Simulation summary

Task: estimate the BEEF-vdW result for Nb₂Co₄Si₃ (P3̄m1).
Answer: density of states within about 0.2 eV of the Fermi level 0.854 states/eV per atom